r²SCAN-L gives a substitutional silver impurity at the palladium site (Ag_Pd) in ZrPd2Au (space group I4/mmm) (1 in every 16 substituted) (remark: doubtful: it includes the strain energy of another functional's geometry) a substitution energy of 1.11 eV.

PBEsol+DMFT predicts that a (001)-oriented film of TiTaSn (≈7 Å thick, Sn → Pb substitution at the outermost Sn sites) has a largest lasting moment of a d shell in the paramagnet of 0.203 μB, a largest instantaneous moment of a d shell of 1.651 μB and a mass enhancement of the quasiparticles of 1.142.

hybrid DFT (HSE06) predicts that LaFe2Si (space group R-3m) has a net magnetic moment of 1.11 μB/atom.

DFT-PBEsol gives YZr2Zn (space group P4mm) a bulk modulus of 78 GPa.